r2SCAN+rVV10 gives the reaction SiH3CH3(g) → SiH3* + CH3* (dissociative adsorption) at two neighbouring top atoms (bare Si and bare Si) on H-covered Si(111) surface, apart from the reacting sites (1.15 nm² surface cell) (remark: this method missed its lab check on barriers) a barrier height referenced to the adsorbed state of 0.95 eV, a ΔE_TS with reactants at infinite separation as reference of 0.66 eV, a reverse activation energy of 3.20 eV and an overall energy barrier (largest rise from any state to a later one) of 0.95 eV. RPBE//r2SCAN+rVV10 predicts that the etch step (*Si)SiCl3 → *SiCl + SiCl2(g) (SiCl2 leaving; once the site has reacted with 2 HCl) on 2×1-reconstructed Si0.5Ge0.5(100) surface, one Cl per dimer atom (1.22 nm² surface cell) (remark: r2SCAN+rVV10 missed its lab check on barriers; includes the strain of a crowded layer; one random arrangement of the alloy) has an activation barrier of 1.31 eV and a reverse activation barrier relative to the adsorbed products of 0.95 eV. HSE06-D3(BJ)//r2SCAN+rVV10 gives the reaction N-H* + SiH(NMe2)3 → N-Si(NMe2)3* + H2 (first ligand exchange) on β-Si3N4 (0001) surface with NH2 and NH densities of 6.0 and 6.0 nm⁻², respectively (1.50 nm² surface cell) (remark: r2SCAN+rVV10 missed its lab check on barriers) a barrier height referenced to the adsorbed state of 1.95 eV, a ΔE_TS with reactants at infinite separation as reference of 1.26 eV and an E_a,rev (from adsorbed products) of 1.48 eV. r2SCAN+rVV10 gives the reaction O-H* + Ge2H6 → O-GeH2(GeH3)* + H2 on amorphous SiO2 with 4.1 OH per nm² (1.45 nm² cell) (remark: this method missed its lab check on barriers; one patch of a glass that a learned potential made; the slab has a lower form) a surface reaction barrier starting from the adsorbed state of 1.74 eV and a ΔE‡ relative to the separated reactants of 1.21 eV. rev-vdW-DF2//r2SCAN+rVV10 predicts that the reaction [C5H14NSi]* + Hf(NEtMe)4 → NEtMe* + [C5H14NSi]Hf(NEtMe)3* (Hf(NEtMe)4 = tetrakis(ethylmethylamido)hafnium) at a full inhibitor layer of (dimethylamino)trimethylsilane (bound by SiMe3(NMe2) → SiC5H14N* + ½ H2; 2.0 per nm²) on bare tungsten(110) (1.48 nm² supercell) (remark: not checked against measurements; from a constrained structure, not a true saddle; its electronic state is in doubt) has a surface reaction barrier starting from the adsorbed state of 2.65 eV. HSE06-D3(BJ)//r2SCAN+rVV10 gives the reaction O-H* + Mo(PhEt)2 → O-Mo(PhEt)(PhEt·H)* (Mo(PhEt)2 = bis(ethylbenzene)molybdenum) at a full inhibitor layer of bis(dimethylamino)dimethylsilane (bound by SiMe2(NMe2)2 + H* → SiC4H12N* + C2H7N; 1.8 per nm²), less one molecule per cell, on a-Al2O3 (7.2 OH/nm²) (1.11 nm² supercell) (remark: not checked against measurements; an unconfirmed saddle; crowded by its periodic images; one patch of a glass that a learned potential made; the slab has a lower form) a surface reaction barrier starting from the adsorbed state of 1.93 eV. optB88-vdW//r2SCAN+rVV10 gives the reaction MoCl5 → MoCl4* + Cl* on bare Ru(0001) (1.01 nm² cell) (remark: r2SCAN+rVV10 missed its lab check on barriers) a surface reaction barrier starting from the adsorbed state of 0.14 eV and a ΔE‡ relative to the separated reactants of -4.96 eV. PBE0-D3(BJ) on r2SCAN+rVV10 geometries gives the reaction Al-O + NH3 → Al-NH2 + H-O of one molecule with one Al-O bond in amorphous-phase Zr2Al2O7 (one scissile bond of 1.79 Å chosen for a low-energy product, 4 O around the attacked Al, 2 Al and 1 Zr around the leaving O at 112° and 135° to the scissile bond) (remark: barely checked against measurements; a learned potential made the glass; other bonds change too; probably about 0.2 eV too low, to judge by coupled cluster on molecules; the search is unsure in glasses with a metal; includes the molecule's move from another atom, where it may react more easily; the attacked bond doesn't fully break) an E_act with respect to the molecule's most favorable state next to the bond of 0.92 eV.